## amorphous indium-zinc oxide (1:3 In:Zn), Zn atom (bonded to 4 O; 3.05 Å from the defect) at interstitial H (charge -1; as H on metal; nearest metals Zn at 1.7 Å, Zn at 1.8 Å, Zn at 2.5 Å, Zn at 2.6 Å and Zn at 3.0 Å)
r2SCAN results
remark: such values missed their lab check; a learned potential made the glass; usually not the lowest form at this charge; includes a lasting rearrangement of the glass
⁶⁷Zn NQCC (C_Q): 26.9 MHz
asymmetry parameter of the nuclear quadrupole interaction: 0.26

## wurtzite GaN with Zn on 12.5% of the cation sites and Hf on 12.5% of the cation sites, stress-free, one quasi-random Ga36Zn6Hf6N48 cell
r²SCAN+rVV10 results
remark: this method missed its lab check
ε_xx^∞ (x ⊥ c): 5.79
optical dielectric constant along the c-axis: 6.04

## the gas-phase dissociative ionization e⁻ + AlMe(NHtBu) → Al(NHtBu)⁺ + CH3 + 2 e⁻
ωB97M-V//ωB97X-D3(BJ) results
remark: not checked against measurements
minimum energy thermochemically required for the reaction at 0 K: 9.41 eV

## CHClI2 → CClI2 + H (gas phase)
ωB97M-V//ωB97X-D3(BJ) results
remark: not checked against measurements
energy required to break the bond at T = 0 K: 3.90 eV

## clean (110) surface of molybdenum, reaction Mo(C6H6)2 → C12H11Mo* + H* (by C-H scission) at a full inhibitor layer of acetylacetone (enol) (bound by Hacac → C5H7O2* + ½ H2; 3.3 per nm²), less one molecule per cell,, 1.54 nm² surface unit cell, gas-phase pressure of 10 Pa
transition-state theory on rev-vdW-DF2//r²SCAN+rVV10 results
remark: not checked against measurements; a spectator ligand has slipped on or left its metal; a structure isn't fully relaxed; assumes that the H is carried off; from a constrained structure, not a true saddle; with estimated vibrations
log10 of net reaction events per site per second at 150 °C, disregarding competing reactions: -19.5
log10 of net reaction events per site per second at 250 °C, disregarding competing reactions: -15.9
log10 of net reaction events per site per second at 350 °C, disregarding competing reactions: -13.5

## cubic indium phosphide (InP) (space group F-43m), (110) APB with an in-plane rigid-body translation, after shear displacement parallel to the boundary plane, starting from the ideal structure
LDA on r²SCAN geometries results
remark: not checked against measurements
fault energy per unit area: 603 mJ/m²

## MoSi2-type Zr2Pd (space group I4/mmm), r2SCAN structure
r²SCAN + Boltzmann transport with a constant mean free path results
remark: not checked against measurements
orbital magnetoresistance with the field perpendicular to the current (three-axis average, field × mean free path = 100 T nm): 0.64 %
orbital magnetoresistance with the field perpendicular to the current (three-axis average, field × mean free path = 1000 T nm): 24 %
ordinary (orbital) longitudinal magnetoresistance averaged over three axes at a field–mean-free-path product of 100 T nm: 0.32 %
ordinary (orbital) longitudinal magnetoresistance averaged over three axes at a field–mean-free-path product of 1000 T nm: 13 %

## Pt(CH2)(CH3)(CO)2* → Pt(CH3)(CO)2* + CH2* reaction on silicon-terminated PtSi(011) (axes b < a < c)
r²SCAN+rVV10//rev-vdW-DF2 results
remark: this method puts whole depositions too far uphill
surface reaction energy ΔE, each adsorbate in its own cell: 0.32 eV

## CoCl2(10-14), ligand transfer Cl* + Zn(C2H5)2 → C2H5* + ZnCl(C2H5), which hands C2H5 to a top Co atom (originally bonded to 5 Cl), 1.49 nm² cell
RPBE//r²SCAN+rVV10 results
remark: not checked against measurements
adsorption energy of the unreacted molecule (negative = exothermic): 0.36 eV
overall reaction energy for the lowest-energy surface structure found, separated reactants to separated products: -0.04 eV

## diamond cubic Si (space group Fd-3m), Rh on Si's site, charge 0, spin 1/2, about C3v symmetry, nucleus: Si with 4 Si at 2.35 to 2.36 Å, 6.06 Å from the atom with the most spin, mean of 3 alike
DD-PBE0 on HSE06 geometries results
remark: sensitive to the k-mesh; the isotropic part lacks core polarization
A_iso(²⁹Si): -33.3 MHz
anisotropic ²⁹Si hyperfine constant b (A∥ = a + 2b): -4.86 MHz

## gas-phase reaction AlH(CH3)2 → Al(CH3)2 + H
ωB97M(2)//PBE0-D3(BJ) results
remark: not checked against measurements
ΔH_rxn at 298 K: 358.5 kJ/mol

## the aqueous equilibrium [MoO2(OH)(H2O)3]⁺ ⇌ [MoO2(OH)2(H2O)] + H2O + H⁺
ωB97M-V/SMD//B3LYP-D4 with 12 explicit outer waters results
remark: this method missed its lab check; the method's mean absolute error on like measurements is 1.6 log units
pKa value at 25 °C: 4.0
standard reaction free energy ΔG° at 25 °C: 22.8 kJ/mol

## 3C-SiC (F-43m) with Ga on 1.56% of the Si sites (7.6×10²⁰ cm⁻³), periodic array of neutral dopants, at the undoped r2SCAN lattice, no spin-orbit coupling
TASK on r²SCAN geometries results
remark: the same calculation in HSE06 missed its lab check
calculated ΔE_g (undoped host, same hole density, jellium background): 0.021 eV
Drude effective mass of the pure host with as many valence-band holes on a homogeneous negative background: 0.655 m_e
unscreened intraband plasma energy ħω_p of the undoped host cell charged with an equal number of holes in jellium: 1.26 eV

## the aqueous cleavage of the Si-H bond of Si(SiH3)(OH)2-H (a cluster model of silicon) by OH⁻, 3 further explicit waters, etchant at 1 mol/L, associative path
r²SCAN-D4/SMD//B3LYP-D4 results
remark: this method missed its lab check; the change with temperature is unreliable
log10 of the Eyring rate constant per bond (s⁻¹) at 80 °C and 1 M etchant: 6.2

## wurtzite-structure GaN containing 8.33 at.% calcium and 8.33 at.% silicon relative to total cations, (0001) film, in-plane biaxial strain -2%, a single quasi-random Ga40Ca4Si4N48 configuration
PBEsol results
remark: not checked against measurements
open-circuit longitudinal sound velocity along the c axis: 7.98 km s⁻¹

## TiAl (space group P4/mmm), slip by 1/2[10-1] on (111)
LDA on r²SCAN geometries results
remark: not checked against measurements
unstable stacking fault energy γ_usf with in-plane relaxation also allowed: 768 mJ/m²

## an N dangling bond (backed by two Si) near the interface of Si3N4 on Si(001), 0.4 Å into the amorphous Si3N4 from interface 1
TASK results
remark: one site in one model; the defect moves or rebonds away from this site; the same calculation in HSE06 missed its lab check
E(+1/0) − E_V, with E_V of Si: 0.02 eV
E(0/-1) − E_V, with E_V of Si: 0.40 eV

## α-cristobalite SiO2(101) with single silanols (one OH per surface Si) at 4.9 per nm², reaction O-HfCl3* + H2 → O-HfHCl2* + HCl (co-reactant's ligand exchange; following O-H* + HfCl4 → O-HfCl3* + HCl; the grafted Hf is bonded to one O and one OH of the surface), slab model with a 1.63 nm² lateral cell
r²SCAN+rVV10 results
remark: this method missed its lab check on barriers
E_a from the adsorbed state: 1.65 eV
ΔE_TS with reactants at infinite separation as reference: 1.58 eV
activation energy of the reverse reaction starting from the adsorbed products: 0.03 eV
energetic span of the reaction path, desorption included (largest rise from any state to a later one): 2.06 eV

## ruthenium at the coincidence interface joining the (111) face of copper to the tantalum-terminated (0001) face of trigonal Ta2N, one solute per 0.72 nm² of interface, lattice-matched at 13:9 surface cells with a 13.9° twist, mismatch strain of -1.2% and -1.2% taken up by Ta2N
r2SCAN results
remark: not checked against measurements; an idealized interface, with no sites tried inside the Ta2N; the conductor would break within itself first
ΔE_seg^s, bulk Cu substitutional site → Cu fracture surface (negative if segregation is favored): 0.12 eV

## reaction 3 RhCp(CO)2(g) + 4 SiH3N(CH3)2(g) → Rh3Si4(s) + 3 CpH(g) + 4 CH3NCH2(g) + 6 CO(g) + 13/2 H2(g)
RPBE//rev-vdW-DF2 results
remark: this method missed its lab check, putting depositions too far uphill
reaction energy without zero-point or thermal corrections: 3.97 eV
ΔG at 200 °C with each gas at 1 bar: -4.75 eV
ΔG at 300 °C with each gas at 1 bar: -6.34 eV
ΔG at 400 °C with each gas at 1 bar: -7.93 eV

## Pca2_1 Hf0.5Zr0.5O2 (100) slab in vacuum (7 cation layers), c-axis polarization, alternating hafnium and zirconium planes, uncovered surfaces
r²SCAN+rVV10 results
remark: not checked against measurements
bond length averaged over cation layer 1 counting inward from the face toward which the polarization points: 2.052 Å
bond length averaged over cation layer 2 counting inward from the face toward which the polarization points: 2.115 Å
bond length averaged over cation layer 3 counting inward from the face toward which the polarization points: 2.130 Å
bond length averaged over cation layer 4 counting inward from the face toward which the polarization points: 2.133 Å
bond length averaged over cation layer 5 counting inward from the face toward which the polarization points: 2.131 Å
bond length averaged over cation layer 6 counting inward from the face toward which the polarization points: 2.117 Å

## thermal atomic layer deposition of Ru on Ru(0001) from RuH2(PF3)4 and N2O, with RuH2(PF3)4 dosed first, doses: 10 Pa for 2 s then 100 Pa for 10 s, with 5 s purges
a mean-field microkinetic model on optB88-vdW//rev-vdW-DF2 (worse than guessing on published processes) results
remark: this model missed its lab check; self-limited growth; not yet steady; growth that counts as self-limited may still rise with the dose
net per-cycle Ru growth at 200 °C: 2.0 atoms/nm²

## perovskite-structured CaTiO3, (001) thin film at an equibiaxial strain of +1%, P21 phase, pseudocubic coordinates with a ≤ b, single-domain response at fixed strain and 0 K
LDA results
remark: the same calculation in r2SCAN+rVV10 missed its lab check; a very soft mode makes the permittivity uncertain normal to the film; functionals disagree on how polar it is; the cell is polar, so this may be a frozen ferroelectric's response; its symmetry isn't settled; r2SCAN+rVV10 overestimates undoped CaTiO3's permittivity
smallest principal component of the static permittivity tensor: 124
intermediate principal component of the diagonalized static dielectric tensor: 1770
lower bound on the highest principal static permittivity: 2500

## cubic tungsten (W) (space group Im-3m), interstitial iodine (I_i) diffusion, exposed to HI and H2 at 1 bar each, extrapolated from infinite dilution, ignoring compound formation
r²SCAN + harmonic transition-state theory results
remark: not checked against measurements; the small cell strains the interstitial, raising its energy; the small cell strains the saddle, raising its energy
log10 permeability in atoms/(m·s) at 100 °C: -189.8
log10 permeability in atoms/(m·s) at 400 °C: -97.9
log10 permeability in atoms/(m·s) at 800 °C: -55.2